Calculated properties

- α-platinum dioxide in No. 164: r2SCAN+rVV10 mean Bader basin volume (Pt) 13.2 Å³, mean Bader basin volume (O) 10.4 Å³
- Au2 Ba3 Pt7 in No. 166: DFT-r2SCAN bulk modulus 124 GPa
- Br2 Ca1 I2 K2 in No. 71: r2SCAN+rVV10 shifted to the HSE06 gap refractive index at long wavelengths 1.79, electronic permittivity 3.21, refractive index at 589 nm 1.83, birefringence at long wavelengths 0.050, birefringence at 589 nm 0.058, Abbe number 28
- Hf2TaZn6 in P6/mmm: DFT-r2SCAN states at Fermi level with spin-orbit coupling 0.55 per eV per atom, cohesive energy with spin-orbit coupling 3.33 eV/atom
- As2 Ca1 Cr2 in No. 139: DFT-r2SCAN formation energy -0.65 eV per atom
- Ge4 La2 Pd3 Ti1 in No. 115: DFT-r2SCAN quadrupole coupling size (Ti) 1.28 MHz, highest NQR line (Ti) 0.275 MHz
- Y2Cu2Al in Immm: DFT-r2SCAN width of hyperbolic range 0.00 eV, mean interband ε2 from 800 to 2500 nm 41
- Ag4 Ga1 Mg3 in No. 166: DFT-r2SCAN unscreened plasma energy of free electrons 7.60 eV, least unscreened plasma energy over polarisations 7.26 eV, lowest plasmon 8.99 eV, plasmonic quality −ε1/ε2 at 633 nm 0.34, sunlight absorbed by an opaque piece 25 %, daylight through a 10 nm film 18 %
- Ag1 Ba1 Se4 Te2 in No. 121: r2SCAN+rVV10 states at the Fermi level 0.41 per eV per atom
- Cu1 La1 Rh1 Sn2 in No. 11: DFT-r2SCAN formation energy -0.67 eV per atom
- Ba2CaIn3Sn4 in P-4m2: DFT-r2SCAN field gradient Vzz (Ba) -2.75 ×10²¹ V/m², field gradient's asymmetry (Ba) 0.74, quadrupole coupling size (Ba) 15.7 MHz, highest NQR line (Ba) 8.54 MHz, field gradient Vzz (Ca) -1.31 ×10²¹ V/m², field gradient's asymmetry (Ca) 0.00
- As1 B1 Mg2 Pd6 in No. 2: DFT-r2SCAN reflectance (450 nm) 49 %, reflectance (550 nm) 56 %, reflectance (633 nm) 56 %, reflectance (650 nm) 56 %
- C₁₃H₈CuN₇S in No. 11: r2SCAN+rVV10 electrons per atom (filled shells, H 1s) 0.6, band centre from the valence band top (filled shells, H 1s) -7.00 eV, electrons per atom (filled shells, S 3p) 4.4, band centre from the valence band top (filled shells, S 3p) -3.44 eV
- Cu1 La1 S2 Se1 Sr1 in No. 63: r2SCAN+rVV10 band centre from the valence band top (filled shells, Se 4p) -2.63 eV, electrons per atom (filled shells, S 3p) 5.0, band centre from the valence band top (filled shells, S 3p) -2.44 eV
- Ag2 Al1 Cu1 Te4 in No. 82: r2SCAN+rVV10 shear modulus 4.8 GPa, Young's modulus 13.9 GPa, Poisson ratio 0.46, density 5.89 g/cm³, hydrostatic bulk modulus 53.2 GPa, universal anisotropy index 12
- Ba4 Pt3 Zn1 in No. 25: DFT-r2SCAN volume 31.1 Å³ per atom
- Ti6CoRh in I4/mmm: DFT-r2SCAN volume 15.5 Å³ per atom
- La1 O4 Pt2 in No. 88: DFT-r2SCAN volume 13.2 Å³ per atom
- Ba2 Pt4 Sn3 Zn1 in No. 115: DFT-r2SCAN volume 23.6 Å³ per atom
- Cs5TcO4Cl2 in Amm2: DFT-HSE06 calculated band gap 2.71 eV
- B1 Ir1 Ru2 Zr1 in No. 123: DFT-r2SCAN permittivity at 633 nm (ε1) 18, permittivity at 633 nm (ε2) 15
- SrCuAu11 in C2/m: DFT-r2SCAN states at the Fermi level per eV per atom of its element (Sr 4d) 0.26, states at the Fermi level per eV per atom of its element (Cu 3d) 0.11, states at the Fermi level per eV per atom of its element (Au 5d) 0.070
- PaHf2Se6 in C2/m: r2SCAN+rVV10 sizes of spin moments (with spin-orbit coupling, Pa) 0.61 μB, net spin moment (with spin-orbit coupling) 0.86 μB per formula unit
- Mn1 Pd9 Sc2 in No. 123: DFT-r2SCAN states at the Fermi level 0.77 per eV per atom
- F6 In1 Mn1 Mo1 in No. 163: r2SCAN+U mean Bader basin volume (Mn) 10.4 Å³, mean Bader basin volume (In) 30.7 Å³, mean Bader basin volume (Mo) 13.3 Å³, mean Bader basin volume (F) 16.6 Å³
- Ga1 Ge1 Ni1 in No. 166: DFT-r2SCAN resistivity times mean free path along worst axis 10.9 ×10⁻¹⁶ Ω m²
- Mg2Pt3Cu in Cmmm: DFT-r2SCAN mean Bader basin volume (Mg) 5.0 Å³, mean Bader basin volume (Pt) 22.2 Å³, mean Bader basin volume (Cu) 11.7 Å³
- As2 Ni1 Ti3 Zr3 in No. 189: DFT-r2SCAN plasma frequency 1.95 eV, rms Fermi velocity 1.85 ×10⁵ m/s, resistivity times mean free path 26.4 ×10⁻¹⁶ Ω m², lowest plasma frequency 1.63 eV, highest plasma frequency 2.48 eV, resistivity times mean free path along best axis 16.3 ×10⁻¹⁶ Ω m²
- Br7 S1 Sb3 in No. 8: r2SCAN+rVV10 hole mass (at 14° from c) 0.84 m_e, hole mass (along b) 2.6 m_e, hole mass (at 14° from the normal to the bc plane) 3.8 m_e
- Ag2 Ge1 Hg1 S3 Te1 in No. 8: r2SCAN+rVV10 electron density of states mass 0.11 m_e, effective density of conduction states at 300 K 9.6e+17 per cm³, distance to the next conduction band 1.78 eV, hole mass 0.77 m_e, hole density of states mass 1.8 m_e, effective density of valence states at 300 K 6.1e+19 per cm³
- C₃H₆ClN₃O₄ in No. 36: r2SCAN+rVV10 electrons per atom (filled shells, N 2p) 2.3, band centre from the valence band top (filled shells, N 2p) -7.18 eV, electrons per atom (filled shells, Cl 3p) 5.7, band centre from the valence band top (filled shells, Cl 3p) -0.25 eV
- CaY2Co in C2/m: DFT-r2SCAN largest spin moment within a sphere 1.29 μB